With ωB97M-V//ωB97X-D3(BJ), we obtain for the gas-phase dissociative electron attachment e⁻ + TiCl3(OPh) → TiCl3 + OPh⁻ (remark: not checked against measurements) a thermochemical threshold energy at 0 K of 0.84 eV.
With r²SCAN+rVV10 on rev-vdW-DF2 geometries, we obtain for an ordered monolayer of the thiol C8H18S (R-SH → RS* + ½ H2, R = octyl) on bare (0001)-oriented ruthenium surface (4.54 molecules per nm², 2 per cell) (remark: this kind of calculation missed its lab check; such changes were mostly too negative) a change in work function on coating of -1.63 eV.
Calculations on gaseous SiCl3(dmp) (name: trichloro(3-dimethylaminopropyl)silane) with ωB97X-D3(BJ) yield a Hirshfeld charge on the Si atom of 0.35 e, a least positive Hirshfeld charge on one Cl atom of -0.15 e, a most positive Hirshfeld charge on one Cl atom of -0.10 e and a Hirshfeld charge on the 3-dimethylaminopropyl ligand of 0.01 e.
Calculations on C on Si's site next to C on Si's site in β-Si3N4 (space group P63/m) (charge +1, spin 1/2, about Cs symmetry, nucleus: Si with 4 N at 1.72 to 1.76 Å, 3.11 Å from the atom with the most spin, mean of 2 alike) with r²SCAN on HSE06 geometries yield a net spin on the atom (in its Voronoi cell) of 0.000 electrons.
Calculations on the gas-phase reaction Y(iBu)3 → YH(iBu)2 + Me2C=CH2 with transition-state theory on r²SCAN-D4//PBE0-D3(BJ) (remark: not checked against measurements; the saddle lies below the separated products) yield a log10 of the high-pressure rate constant in s⁻¹ (200 °C) of 7.2, a log10 of the high-pressure rate constant in s⁻¹ (300 °C) of 8.3 and a log10 of the high-pressure rate constant in s⁻¹ (400 °C) of 9.1.
Calculations on gaseous Fe(CO)2(NO)⁻ (singlet, anion of: dicarbonyl(nitrosyl)iron) with ωB97X-D3(BJ) (remark: a ground state's spin is unsure) yield a Hirshfeld charge on the Fe atom of -0.03 e, a Hirshfeld charge on each carbonyl ligand of -0.28 e and a Hirshfeld charge on the nitrosyl ligand of -0.41 e.
With r²SCAN-D4//ωB97X-D3(BJ), we obtain for gaseous RuCl2(CO)2⁺ (doublet, cation of: dicarbonyldichlororuthenium) (remark: a ground state's spin is unsure) an electronic energy of the quartet relative to the doublet of 0.20 eV.
With rev-vdW-DF2//r²SCAN+rVV10, we obtain for WCl5 adsorbed on a full inhibitor layer of aniline (bound by aniline → C6H6N* + ½ H2; 4.5 per nm²), less one molecule per cell, on TiN (100), bare (1.78 nm² cell) (remark: not checked against measurements; the adsorbed precursor is ionized, so this holds only at about one per cell) a molecular adsorption energy (negative if bound) of -0.86 eV.
With harmonic transition-state theory on RPBE//rev-vdW-DF2, we obtain for (CH3)2NNH2* → N(CH3)2* + NH2* on W(110) a log10 of the forward rate constant in s⁻¹ (200 °C) of 10.9, a log10 of the forward rate constant in s⁻¹ (300 °C) of 11.3, a log10 of the forward rate constant in s⁻¹ (400 °C) of 11.7, a log10 of the backward rate constant in s⁻¹ (300 °C, per site at unit coverages) of -9.9 and a log10 of the reaction probability per collision from the gas (300 °C) of -1.0.
Calculations on an O atom (bonded to 2 In and 2 Zn; 3.44 Å from the defect) at interstitial H (charge +1; as a hydroxyl; nearest metals Ga at 2.4 Å, Ga at 2.5 Å, Ga at 2.5 Å, Ga at 2.6 Å and Zn at 2.8 Å) in underdense amorphous InGaZnO$_{4}$ of density 5.24 g/cm³ with HSE06 on r²SCAN geometries (remark: such values missed their lab check; a learned potential made the glass) yield a quadrupole coupling C_Q of ¹⁷O of -3.09 MHz.
With RPBE at r²SCAN's lattice, we obtain for a N$_\text{O}$ center in baddeleyite-type HfO$_{2}$ (charge +4, at a 3-fold site of O, C1 symmetry, local vibrational mode: the highest of 2) (remark: its lab check passed, but had no case like this) a harmonic wavenumber of 1080 cm-1.
Calculations on a short-circuited Pt(111)/wurtzite Al$_{0.67}$Sc$_{0.33}$N(0001)/Pt(111) capacitor (8 cation planes thick, ordered alloy with zigzag chains of the rarer cation, fcc Pt strained to fit the film, single domain, with 1 N added for each outermost cation at its top interface, polarized toward the top interface, at the interface that the polarization points toward) with r²SCAN+rVV10 (remark: not checked against measurements) yield a distance from the film's outermost cations to the electrode's first plane of 3.29 Å, a buckling of the electrode's first plane of 0.27 Å, a Bader charge of the nearer half of the electrode of 2.49 e/nm², a mean Bader charge of the film's outermost N of -1.46 e and a greatest height of the film's N beyond its outermost cations of 2.07 Å.
Calculations on the gas-phase oxidative addition Rh(C2H4)2(acac) + NH3 → RhH(C2H4)2(acac)(NH2) (acac: acetylacetonate) with transition-state theory with Eckart tunneling on PW6B95-D3(BJ)//ωB97X-D3(BJ) (remark: the same calculation in ωB97M-V missed its lab check on rates; may be far slower at low pressure) yield a log10 of the rate constant in cm³ molecule⁻¹ s⁻¹ (100 °C, high-pressure limit) of -37.0, a log10 of the rate constant in cm³ molecule⁻¹ s⁻¹ (200 °C, high-pressure limit) of -31.9, a log10 of the rate constant in cm³ molecule⁻¹ s⁻¹ (300 °C, high-pressure limit) of -28.6 and a log10 of the rate constant in cm³ molecule⁻¹ s⁻¹ (400 °C, high-pressure limit) of -26.2.
With rev-vdW-DF2, we obtain for the band of the Al-N stretch of NH2 bonded to Al (mixed with the motion of the slab's own bonds; 2 modes per cell) at the reacting site before the step N-H* + HfCl4 → N-HfCl3* + HCl on AlN(10-10), with one NH2 on each top Al and one H on each top N (0.9 nm² cell) (remark: not checked against measurements) an infrared intensity (per cell, field normal to the surface) of 0.2 km/mol.
Calculations on the gas-phase dissociation BHI2 → BI2 + H with PBE0-D3(BJ)//ωB97X-D3(BJ) (remark: not checked against measurements) yield a bond dissociation energy at 0 K of 4.14 eV.
With DD-RSH-CAM, we obtain for a P$_\text{i}$ center in tetragonal BaTiO$_{3}$ (remark: the perfect host is probably unstable at 0 K; a lower state may be missing; this method missed its lab check) a highest stable charge of 5 e and a lowest stable charge of -1 e.
Calculations on a 4-layer stack of WS2 in AbA CaC BcB CbC stacking (sites lettered from the bottom, anions in capitals) with DFT (LDA) (remark: not checked against measurements) yield a spacing between the facing atomic planes of layers 1 and 2 (from the bottom) of 2.937 Å, a spacing between the facing atomic planes of layers 2 and 3 (from the bottom) of 2.941 Å and a spacing between the facing atomic planes of layers 3 and 4 (from the bottom) of 2.944 Å.
Calculations on an O vacancy near the interface of amorphous HfO2 on amorphous InGaZnO4 (1.4 Å into the amorphous InGaZnO4 from interface 1, at a site bonded to 1 Ga + 2 Zn) with DFT-r2SCAN (remark: one site in one model; a metastable level in HSE06; the glass itself may hold the carrier; includes a wider rearrangement of the stack; the carrier is trapped on other atoms nearby; not converged with the cell's size; the same calculation in HSE06 missed its lab check) yield a transition level above valence band of amorphous InGaZnO4 (+1/0) of 0.54 eV.
Calculations on gaseous CHFBrI⁺ (doublet, rearranged, cation of: bromofluoroiodomethane) with ωB97X-D3(BJ) yield a zero-point energy of 0.548 eV, a lowest harmonic wavenumber of 158 cm-1 and a highest harmonic wavenumber of 3189 cm-1.
Calculations on ScI3 adsorbed on Al/Sc-terminated Al3Sc(111) with RPBE//rev-vdW-DF2 (remark: the same calculation in rev-vdW-DF2 missed its lab check on binding energies) yield a harmonic free energy of adsorption at 10 Pa (200 °C) of -0.80 eV, a harmonic free energy of adsorption at 10 Pa (300 °C) of -0.52 eV and a harmonic free energy of adsorption at 10 Pa (400 °C) of -0.24 eV.
With optB88-vdW//rev-vdW-DF2, we obtain for cyclo[CCCHCHCHCH] adsorbed on Al-terminated RuAl(100) (remark: the same calculation in rev-vdW-DF2 missed its lab check) a formation energy (against CH4(g) and H2(g)) of 6.38 eV.
Calculations on aqueous-phase [Ta(H$_{2}$PO$_{4}$)$_{2}$(OH)$_{3}$(H$_{2}$O)] (octahedral, singlet, ligand bound by 2 phosphoryl O, protonated at phosphoryl O ×4; ligand, in any protonation state: phosphate) with B3LYP-D4/C-PCM with no outer waters yield a highest harmonic wavenumber of 3816 cm-1.
With PBEsol at r²SCAN's lattice, we obtain for the V$_\text{Si}$–N$_\text{C}$ complex in 4H-SiC (4H polytype, charge -3, Cs symmetry) a mean distance from N to 3 Si neighbours (for the defect's N) of 1.767 Å.
With ωB97M-V//ωB97X-D3(BJ), we obtain for the gas-phase dissociation CH2FCN → CH2FC + N (parent molecule: fluoroacetonitrile) (remark: not checked against measurements) a bond dissociation energy at 0 K of 8.92 eV.
With ωB97X-D3(BJ), we obtain for the gas-phase reaction Si(CH3)3(N(CH3)2) + SiH(OSiH3)3 → SiH(CH3)3 + Si(OSiH3)3(N(CH3)2) (second reactant: a molecular model of a hydride; surface modeled: silica) a Si-H distance (new bond in the first product) of 1.49 Å, a Si-H Mayer bond order (new bond in the first product) of 0.94, a Hirshfeld charge on the Si in the first product of 0.36 e, a Si-N distance (new bond in the second product) of 1.69 Å, a Si-N Mayer bond order (new bond in the second product) of 1.21 and a Hirshfeld charge on the Si at the reaction site in the second product of 0.57 e.
With r²SCAN on HSE06 geometries, we obtain for the V$_\text{Ga}$–O$_\text{N}$ complex in GaN (charge 0, spin 1, about Cs symmetry, nucleus: Ga with 4 N at 1.92 to 1.95 Å, 1.92 Å from the atom with the most spin, mean of 2 alike, the higher in isotropic coupling's size of 2 such) (remark: the ground state is unsure; the isotropic part lacks core polarization; in a test radical the isotropic part was over 25% off the all-electron value) an isotropic ⁶⁹Ga hyperfine coupling a of -51.4 MHz and an axial ⁶⁹Ga hyperfine coupling b (A∥ = a + 2b) of 0.53 MHz.
Calculations on the gas-phase reaction cyclo[C(CH(CH3)2)CH2CH2CH(CH3)CH2CH] → cyclo[C(C(CH2)(CH3))CH2CH2CH(CH3)CH2CH] + H2 with rev-vdW-DF2//PBE0-D3(BJ) (remark: not checked against measurements) yield a reaction enthalpy at 298 K of 94.0 kJ/mol.
Calculations on t-ZrO$_{2}$ (space group P42/nmc) co-doped with 12.5% Al and 6.25% Ge on cation sites plus 3.12% compensating V_O per O site (stress-free, one quasi-random Zr26Al4Ge2O62 cell) with DFT-r2SCAN (remark: not checked against measurements; the tetragonal cell is distorted, and is tetragonal only on average) yield a shortest edge of the pseudocubic cell of 5.048 Å, a middle edge of the pseudocubic cell of 5.053 Å and a longest edge of the pseudocubic cell of 5.201 Å.
With DFT-PBEsol, we obtain for perovskite-type NaTaO$_{3}$ ((001) film at -3% biaxial strain, space group Pna21, pseudocubic axes a ≤ b) (remark: not checked against measurements; the cell is polar, so this may be a frozen ferroelectric's response; the soft mode is very sensitive to the pseudopotentials) an ionic polarization from formal charges of 13.3 μC/cm².
With optB88-vdW//rev-vdW-DF2, we obtain for the reaction CuI* → Cu* + I* on Al-terminated θ-CuAl2(001) precovered with 10.9 Al per nm² (1.46 nm² cell) (remark: the same calculation in rev-vdW-DF2 missed its lab check on clean surfaces' barriers; the saddle has no imaginary mode on a rigid slab) a reverse activation barrier from the separately adsorbed products of 0.47 eV, an energy of the transition state relative to the gas-phase reactant of -3.37 eV and an energy of the transition state less that on the clean surface, both relative to the gas of -0.47 eV.
With ωB97M-V//ωB97X-D3(BJ), we obtain for gaseous Rh(Me-amd)(C2H4) (name: (N,N'-dimethylacetamidinato)(ethylene)rhodium) a Rh 4d share of the extra electron's orbital in the relaxed anion of 72 %, a Rh 5s share of the extra electron's orbital in the relaxed anion of 18 %, a C 2p share of the extra electron's orbital in the relaxed anion of 8 % and a root-mean-square radius of the extra electron's orbital in the relaxed anion of 1.4 Å.
With r²SCAN-D4//ωB97X-D3(BJ), we obtain for the gas-phase dissociation PH2(NHtBu) → PH2 + NHtBu (remark: not checked against measurements) a bond dissociation energy at 0 K of 2.76 eV.